- K2Au2SeS (Pmc21): HSE12 (remark: doubtful: it includes the strain energy of another functional's geometry) mixing energy relative to KAuS and KAuSe in the Pnma structure -0.033 meV/atom
- K4Au4SeS3 (Pm): HSE12 (remark: doubtful: it includes the strain energy of another functional's geometry) mixing energy relative to KAuS and KAuSe in the Pnma structure -0.042 meV/atom